Simulation summary

InGaZnO4 in the amorphous phase, In atom (bonded to 5 O; 2.73 Å from the defect) at interstitial H (charge -1; as a hydroxyl; nearest metals Ga at 2.4 Å, In at 2.5 Å, In at 2.7 Å, In at 2.9 Å and In at 3.1 Å) by r²SCAN (remark: such values missed their lab check, which had only other elements; a learned potential made the glass; metals trap two of the electrons, and in HSE06 such forms are almost never as stable as charge +1; includes a lasting rearrangement of the glass) -> quadrupole coupling C_Q of ¹¹⁵In 331 MHz, field-gradient asymmetry η 0.22